{"compound": "amorphous ternary oxide containing indium and zinc in a mole ratio of 2 to 1", "system": "In atom (with a share of the trapped electrons; neighbours O at 2.14, 2.15 and 2.22 Å; nearest metal Zn at 2.69 Å; 3.23 Å from the defect) at an O vacancy holding one H (charge -1; as H on metal; the missing O was bonded to 2 In and 2 Zn; nearest metals Zn at 2.1 Å, Zn at 2.2 Å, In at 2.5 Å, In at 2.5 Å and In at 3.2 Å)", "method": "DFT-r2SCAN", "remark": "such values missed their lab check, which had only other elements; a learned potential made the glass; the structure isn't a minimum in HSE06; it may ionize in a larger cell; metals trap two of the electrons, and in HSE06 such forms are almost never as stable as charge +1; includes a lasting rearrangement of the glass", "quadrupole coupling constant C_Q of ¹¹⁵In [MHz]": 222, "η (EFG)": 0.78}
{"compound": "amorphous ternary oxide containing indium and zinc in a mole ratio of 5 to 1", "system": "In atom (bonded to 6 O at 2.04 to 2.44 Å), quenched sample no. 7, free of defects", "method": "HSE06 on r2SCAN geometries", "remark": "such values missed their lab check, which had only other elements; a learned potential made the glass", "quadrupole coupling constant C_Q of ¹¹⁵In [MHz]": -390}
{"compound": "amorphous In-Ga-Zn oxide (In:Ga:Zn = 3:2:1)", "system": "In atom (bonded to 6 O; to 5 O without the defect; 2.54 Å from the defect) at an O vacancy (charge +2; the missing O was bonded to 2 In and 1 Ga; nearest metals Ga at 2.3 Å, In at 2.5 Å, In at 2.6 Å, Zn at 2.9 Å and In at 3.1 Å)", "method": "HSE06 on r2SCAN geometries", "remark": "such values missed their lab check, which had only other elements; a learned potential made the glass", "quadrupole coupling constant C_Q of ¹¹⁵In [MHz]": 302}
{"compound": "amorphous ternary oxide containing indium and gallium in a mole ratio of 2 to 1", "system": "In atom (bonded to 6 O; 3.51 Å from the defect) at an O vacancy (charge +2; the missing O was bonded to 2 In and 1 Ga; nearest metals In at 2.2 Å, In at 2.2 Å, Ga at 2.9 Å, In at 3.1 Å and Ga at 3.2 Å)", "method": "LAK on r2SCAN geometries", "remark": "such values missed their lab check, which had only other elements; a learned potential made the glass", "quadrupole coupling constant C_Q of ¹¹⁵In [MHz]": 149}
{"compound": "amorphous oxide with a metal composition of In:Ga:Zn = 3:1:1", "system": "In atom (bonded to 5 O and 1 H; to 6 O without the defect; 2.10 Å from the defect) at an O vacancy holding one H (charge -1; as H on metal; the missing O was bonded to 2 In and 2 Zn; nearest metals Zn at 1.8 Å, Zn at 1.9 Å, In at 2.1 Å, In at 2.6 Å and Zn at 3.7 Å)", "method": "DFT-r2SCAN", "remark": "such values missed their lab check, which had only other elements; a learned potential made the glass; it may ionize in a larger cell; metals trap two of the electrons, and in HSE06 such forms are almost never as stable as charge +1", "quadrupole coupling constant C_Q of ¹¹⁵In [MHz]": -180, "η (EFG)": 0.65}
{"compound": "amorphous In2O3", "system": "In atom (bonded to 5 O and 1 H; to 5 O without the defect; 2.38 Å from the defect) at an O vacancy holding one H (charge -1; as H on metal; the missing O was bonded to 3 In; nearest metals In at 1.7 Å, In at 1.9 Å, In at 2.2 Å, In at 3.3 Å and In at 3.7 Å)", "method": "DFT-r2SCAN", "remark": "such values missed their lab check, which had only other elements; a learned potential made the glass; the structure isn't a minimum in HSE06; it may ionize in a larger cell; metals trap two of the electrons, and in HSE06 such forms are almost never as stable as charge +1", "quadrupole coupling constant C_Q of ¹¹⁵In [MHz]": 265, "η (EFG)": 0.85}
{"compound": "amorphous ternary oxide containing indium and gallium in a mole ratio of 3 to 1", "system": "In atom (bonded to 6 O at 2.07 to 2.43 Å), quenched sample no. 5, free of defects", "method": "HSE06 on r2SCAN geometries", "remark": "such values missed their lab check, which had only other elements; a learned potential made the glass", "quadrupole coupling constant C_Q of ¹¹⁵In [MHz]": 360}
{"compound": "amorphous In-Ga-Zn oxide (In:Ga:Zn = 4:1:1)", "system": "In atom (bonded to 4 O and 1 H; to 5 O without the defect; 1.86 Å from the defect) at interstitial H (charge -1; as H on metal; nearest metals Zn at 1.6 Å, In at 1.9 Å, Ga at 2.8 Å, In at 2.9 Å and Ga at 3.0 Å)", "method": "DFT-r2SCAN", "remark": "such values missed their lab check, which had only other elements; a learned potential made the glass; usually not the lowest form at this charge; includes a lasting rearrangement of the glass", "quadrupole coupling constant C_Q of ¹¹⁵In [MHz]": -300, "η (EFG)": 0.12}
{"compound": "amorphous oxide with a metal composition of In:Ga:Zn = 10:1:1", "system": "In atom (bonded to 5 O; to 6 O without the defect; 3.95 Å from the defect) at interstitial H (charge +1; as a hydroxyl; nearest metals Ga at 2.4 Å, In at 2.6 Å, In at 2.8 Å, In at 2.9 Å and Zn at 3.2 Å)", "method": "LAK on r2SCAN geometries", "remark": "such values missed their lab check, which had only other elements; a learned potential made the glass; includes a lasting rearrangement of the glass", "quadrupole coupling constant C_Q of ¹¹⁵In [MHz]": 155}
{"compound": "amorphous ternary oxide containing indium and gallium in a mole ratio of 1 to 2", "system": "In atom (bonded to 5 O; to 6 O without the defect; 2.34 Å from the defect) at an O vacancy (charge 0; the missing O was bonded to 2 In and 1 Ga; nearest metals Ga at 1.5 Å, In at 1.8 Å, In at 2.3 Å, Ga at 3.4 Å and Ga at 3.4 Å)", "method": "LAK on r2SCAN geometries", "remark": "such values missed their lab check, which had only other elements; a learned potential made the glass", "quadrupole coupling constant C_Q of ¹¹⁵In [MHz]": 344}